Bi2 Ni1 Ti6 [P-62m]
functional: PET-OMat-S (machine-learned potential)
ΔEf: -0.19 eV/atom

Ag1 As1 N1 P1 [P1]
functional: r²SCAN
remark: doubtful: the cells may differ in a second way, such as a distortion that only some of them made, so their differences needn't come from the stated change
E − E(I212121 ordering): 49.64 meV atom⁻¹